DFT results

With transition-state theory on r²SCAN+rVV10, we obtain for Si2H6 adsorbed on dried amorphous SiO2, with strained, exposed Si and 1.4 free OH per nm² (1.45 nm² cell, gas at 10 Pa) (remark: not checked against measurements; a lower, reacted state exists; one patch of a glass that a learned potential made; the slab has a lower form) a log10 of the equilibrium fractional coverage by the intact molecule, ignoring reactions (250 °C) of -7.4.